Computed values

With PET-OMAD, Reuss's bound at 300 K (on a structure that the potential relaxed and DFT didn't), we obtain for NbPtGe [Pnma] a MLFF Reuss bound on the bulk modulus at room temperature of 175 GPa. Calculations on DyMg5CuAg3 [P4mm] with a learned potential, Reuss's bound at 300 K, on a structure that the potential relaxed and DFT didn't yield a MLFF Reuss bound on the bulk modulus at room temperature of 52.6 GPa. With a learned potential, Reuss's bound at 300 K, on a structure that the potential relaxed and DFT didn't, we obtain for LaPt3P [P4/nmm] a MLFF Reuss bound on the bulk modulus at room temperature of 166.6 GPa. With a learned potential, Reuss's bound at 300 K, on a structure that the potential relaxed and DFT didn't, we obtain for β-MnO2 a MLFF Reuss bound on the bulk modulus at room temperature of 230.5 GPa. When MnO2 (P42/mnm) is measured, the bulk modulus is 260 GPa (pyrolusite, isothermal). Calculations on Ho2InSnGe [Cmmm] with a learned potential, Reuss's bound at 300 K, on a structure that the potential relaxed and DFT didn't yield a MLFF Reuss bound on the bulk modulus at room temperature of 63.4 GPa. With PET-OMAD, Reuss's bound at 300 K (on a structure that the potential relaxed and DFT didn't), we obtain for Ca2RhAg3 [R-3m] a MLFF Reuss bound on the bulk modulus at room temperature of 78 GPa. Calculations on ThAlGeSi [Cmcm] with PET-OMat, Reuss's bound at 300 K (on a structure that the potential relaxed and DFT didn't) yield a MLFF Reuss bound on the bulk modulus at room temperature of 75 GPa. Calculations on Sc2NbSn2B4 [P-6m2] with a learned potential, Reuss's bound at 300 K, on a structure that the potential relaxed and DFT didn't yield a MLFF Reuss bound on the bulk modulus at room temperature of 128 GPa. Calculations on anti-Th3P4-type La4Bi3 with a learned potential, Reuss's bound at 300 K, on a structure that the potential relaxed and DFT didn't yield a MLFF Reuss bound on the bulk modulus at room temperature of 56.2 GPa. Calculations on LaRu6Pd2Ga8 [I4/mmm] with a learned potential, Reuss's bound at 300 K, on a structure that the potential relaxed and DFT didn't yield a MLFF Reuss bound on the bulk modulus at room temperature of 160.6 GPa. Calculations on BaPd5P3 [Cmcm] with a learned potential, Reuss's bound at 300 K, on a structure that the potential relaxed and DFT didn't yield a MLFF Reuss bound on the bulk modulus at room temperature of 124.5 GPa. With PET-OMAD, Reuss's bound at 300 K, on a structure that the potential relaxed and DFT didn't, we obtain for NaSr2Sn3 [Cmcm] a MLFF Reuss bound on the bulk modulus at room temperature of 26.6 GPa. Calculations on K2Sr2PbO5 [C2/m] with a learned potential, Reuss's bound at 300 K, on a structure that the potential relaxed and DFT didn't yield a MLFF Reuss bound on the bulk modulus at room temperature of 65.6 GPa. Calculations on Th3GeC [Cmcm] with PET-OMat, Reuss's bound at 300 K (on a structure that the potential relaxed and DFT didn't) yield a MLFF Reuss bound on the bulk modulus at room temperature of 73 GPa. Calculations on Y2S3 [R-3c] with PET-OMAD, Reuss's bound at 300 K (on a structure that the potential relaxed and DFT didn't) yield a MLFF Reuss bound on the bulk modulus at room temperature of 74 GPa. Calculations on Lu2TiNbC4 [P2/m] with a learned potential, Reuss's bound at 300 K, on a structure that the potential relaxed and DFT didn't yield a MLFF Reuss bound on the bulk modulus at room temperature of 204.8 GPa. Calculations on Zr5Pb3N [P63/mcm] with a learned potential, Reuss's bound at 300 K, on a structure that the potential relaxed and DFT didn't yield a MLFF Reuss bound on the bulk modulus at room temperature of 119.1 GPa. Calculations on NaNbSe2 [P63/mmc] with PET-OMAD, Reuss's bound at 300 K (on a structure that the potential relaxed and DFT didn't) yield a MLFF Reuss bound on the bulk modulus at room temperature of 60 GPa. Calculations on Ba2CoTeO6 [Fm-3m] with a learned potential, Reuss's bound at 300 K, on a structure that the potential relaxed and DFT didn't yield a MLFF Reuss bound on the bulk modulus at room temperature of 133.3 GPa. With a learned potential, Reuss's bound at 300 K, on a structure that the potential relaxed and DFT didn't, we obtain for TiNb2Ge2 [P4/mbm] a MLFF Reuss bound on the bulk modulus at room temperature of 170.1 GPa. With a learned potential, Reuss's bound at 300 K, on a structure that the potential relaxed and DFT didn't, we obtain for Ni3Si7P10 [Pmm2] a MLFF Reuss bound on the bulk modulus at room temperature of 113.1 GPa. Calculations on TaOsSb [F-43m] with PET-OMat, Reuss's bound at 300 K (on a structure that the potential relaxed and DFT didn't) yield a MLFF Reuss bound on the bulk modulus at room temperature of 180 GPa. Calculations on Y2Os3Al7Si2 [Cmcm] with a learned potential, Reuss's bound at 300 K, on a structure that the potential relaxed and DFT didn't yield a MLFF Reuss bound on the bulk modulus at room temperature of 138.3 GPa. With a learned potential, Reuss's bound at 300 K, on a structure that the potential relaxed and DFT didn't, we obtain for Dy3Hg3Sn2 [Cmcm] a MLFF Reuss bound on the bulk modulus at room temperature of 65.1 GPa.